Computed values

scalar-relativistic LDA run on Ne + Br system (two neutral atoms in free space), lowest-energy state found, zero impact parameter, as a function of c.m. collision energy (remark: not checked against measurements) finished: distance of closest approach r0 at E = 1000 eV = 0.4446 Å, distance of closest approach r0 at E = 3000 eV = 0.2918 Å
r²SCAN run on amorphous InGaZnO4 with a low mass density of 5.53 g cm⁻³, O atom (bonded to 4 In; 2.91 Å from the defect) at an O vacancy (charge +2; the missing O was bonded to 2 In and 2 Zn; nearest metals In at 2.0 Å, Zn at 2.5 Å, In at 2.6 Å, Zn at 3.1 Å and Zn at 3.3 Å) (remark: not checked against measurements; a learned potential made the glass; includes a lasting rearrangement of the glass; without the cell's charged background, about 0.2 eV higher per unit of positive charge; with the core hole its sign may differ) finished: O 1s BE shift (initial state only) vs. mean O BE of the defect-free film = -0.16 eV, initial-state chemical shift of the O 1s XPS binding energy from the same atom's defect-free value = 0.29 eV
scalar-relativistic CCSD(T) run on P + Mo system (two neutral atoms in free space), lowest-energy state found, zero impact parameter, as a function of c.m. collision energy (remark: not checked against measurements) finished: distance of closest approach r0 at E = 3000 eV = 0.3584 Å
LAK + Boltzmann transport with a constant mean free path run on LiBi (space group P4/mmm), r2SCAN-optimized geometry (remark: the same calculation in r2SCAN missed its lab check; so anisotropic that a polycrystal's value can lie far from the mean) finished: apparent carrier concentration from the magnitude of the mean Hall coefficient at 295 K = 7.74 ×10²² cm⁻³, Hall mobility μH at 295 K per nanometer of mean free path = 0.803 cm² V⁻¹ s⁻¹
HSE06 run on an In vacancy near the interface of amorphous HfO2 on amorphous In3GaZn2O8, 3.2 Å into the amorphous In3GaZn2O8 from interface 1 (remark: one site in one model; includes a wider rearrangement of the stack; this method missed its lab check) finished: thermodynamic transition level ε(+1/0) relative to the valence band maximum of amorphous In3GaZn2O8 = 1.06 eV, thermodynamic transition level ε(0/-1) relative to the valence band maximum of amorphous In3GaZn2O8 = 1.12 eV
PBE0-D3(BJ)//ωB97X-D3(BJ) run on gas-phase dissociative electron attachment e⁻ + YCl2(OMe) → YCl2⁻ + OCH3 (remark: not checked against measurements) finished: thermochemical threshold at 0 K = 3.49 eV
HSE06 (partly with r²SCAN force constants) + T-matrix and Boltzmann transport run on 3C-carborundum, Bi atom occupying a Si lattice site (BiSi), charge state +1, free-carrier scattering neglected (remark: the same calculation in r2SCAN missed its lab check on dopants that give free carriers; the defect's scattering is probably a little low; rough, as it's largely extrapolated to long waves; from a small supercell, whose images affect the defect strongly) finished: phonon heat conductivity for 1 × 10²¹ defects per cubic centimeter at 300 K = 46.0 W/mK
PBEsol run on Sc,Ta-codoped polar orthorhombic Hf0.5Zr0.5O2 (Pca2₁) with 6.25% Sc and 6.25% Ta on the cation sites, mechanically free, single Hf14Zr14Sc2Ta2O64 SQS, monodomain, long axis as 1, polarization as 3, sign of P taken from the fluorite reference (remark: not checked against measurements) finished: stiffness coefficient C11 = 371 GPa, stiffness coefficient C22 = 384 GPa, stiffness coefficient C33 = 373 GPa, stiffness coefficient C23 = 127 GPa, stiffness coefficient C13 = 111 GPa, stiffness coefficient C12 = 145 GPa